DFT results

With DFT (PBEsol), we obtain for a neutral Ga vacancy defect (VGa) (next to 5 Au) in intermetallic YAu3Ga2 (P-1) (vs. pure elements, 24 atoms/cell) a formation enthalpy of 1.31 eV.
Calculations on a neutral Zr-on-Pd antisite defect (ZrPd) in zirconium palladium antimonide ZrPdSb (Pnma) (vs. pure elements, 24 atoms/cell) with OFR2 (remark: doubtful: it includes the strain energy of another functional's geometry) yield a formation enthalpy of 1.03 eV.
With DFT (PBEsol), we obtain for a neutral La-on-Al antisite defect (LaAl) (site 2 of 2) in lanthanum bismuth aluminum oxide LaBiAl2O6 (R3) (vs. pure elements, 40 atoms/cell) a formation enthalpy of 4.38 eV.
With r²SCAN+SOC, we obtain for a neutral Hf vacancy defect (VHf) in scandium hafnium nitride ScHfN (P3m1) (vs. pure elements, 27 atoms/cell) a formation enthalpy of 3.25 eV.
With HSE06 hybrid DFT, we obtain for the neutral H self-interstitial (H_i) in H2ILiSe (Pmma) (vs. pure elements, 40 atoms/cell) (remark: doubtful: it includes the strain energy of another functional's geometry) a formation enthalpy of 1.28 eV.
Calculations on a neutral As vacancy defect (VAs) (next to 2 Al and 2 In) in Al3As3InSb (C2) (vs. pure elements, 48 atoms/cell) with DFT (PBEsol) (remark: doubtful) yield a formation enthalpy of 2.80 eV.
With HSE06 hybrid DFT, we obtain for the neutral B self-interstitial (B_i) in AlBGaN3 (Cmc21) (vs. pure elements, 24 atoms/cell) (remark: doubtful: it includes the strain energy of another functional's geometry) a formation enthalpy of 4.70 eV.
With PET-MAD-S 1.6 (machine-learned potential), we obtain for a neutral F vacancy defect (VF) (site 1 of 2) in niobium fluoride Nb2F5 (Im-3m) (supercell of 42 atoms, under niobium-rich conditions) a formation enthalpy of 1.18 eV.
Calculations on a neutral Ga-on-Mg antisite defect (GaMg) in intermetallic MgPd2Ga (P4/mmm) (vs. pure elements, 32 atoms/cell) with HSE06 hybrid DFT (remark: doubtful: it includes the strain energy of another functional's geometry) yield a formation enthalpy of 0.29 eV.
Calculations on a neutral Se vacancy defect (VSe) in CdS2SeZn2 (P63mc) (vs. pure elements, 48 atoms/cell) with PET-OMat-S+D3(BJ) (machine-learned potential) yield a formation enthalpy of 3.19 eV.
With GAM, we obtain for a neutral Te vacancy defect (VTe) (site 1 of 4) in S3SeSn4Te4 (P3m1) (vs. pure elements, 36 atoms/cell) (remark: doubtful: it includes the strain energy of another functional's geometry) a formation enthalpy of -1.55 eV.
With HSE06 hybrid DFT, we obtain for neutral B at an interstitial site (B_i) in tungsten molybdenum nitride W3MoN4 (Pmn21) (vs. pure elements, 32 atoms/cell) (remark: doubtful: it includes the strain energy of another functional's geometry) a formation enthalpy of 1.41 eV.
Calculations on a neutral In-on-P antisite defect (InP) in AsIn5P2Sb2 (Cm) (vs. pure elements, 30 atoms/cell) with r²SCAN+SOC (remark: doubtful: it includes the strain energy of another functional's geometry) yield a formation enthalpy of 1.98 eV.
Calculations on a neutral Y vacancy defect (VY) in yttrium palladium arsenide YPdAs (P31m) (vs. pure elements, 27 atoms/cell) with HSE06 hybrid DFT (remark: doubtful: it includes the strain energy of another functional's geometry) yield a formation enthalpy of 4.42 eV.
Calculations on a neutral Pd vacancy in Na2PdH4 (I4/mmm) (28-atom cell, from the pure elements) with SCAN (remark: doubtful: it includes the strain energy of another functional's geometry) yield a formation enthalpy of 2.26 eV.
With DFT (PBEsol), we obtain for a neutral Sb vacancy defect (VSb) in Li2RbSbSe4 (I-42m) (vs. pure elements, 64 atoms/cell) a formation enthalpy of 2.15 eV.